Computed values

[MACE-MPA-0 (machine-learned potential)] SrNbRu2Si2 (P4mm, #99): VRH shear modulus G = 34.66 GPa, VRH-averaged elastic modulus E = 92.24 GPa, elastic tensor component C11 = 191.3 GPa, elastic tensor component C12 = 80.18 GPa, elastic tensor component C13 = 68.13 GPa, elastic tensor component C33 = 84.80 GPa
[DFT (PBE)] BaMgHfTiO6 (F-43m, #216): calculated minimum direct band gap = 1.575 eV
[PBE+D3(BJ)+SOC] hcp gold (P63/mmc, #194), hcp (A3) input geometry (remark: doubtful: it includes the strain energy of another functional's geometry): E − E_fcc = 3.26 meV/atom
[PBE0] W3SeO12 (Pmm2, #25): calculated minimum direct band gap = 3.139 eV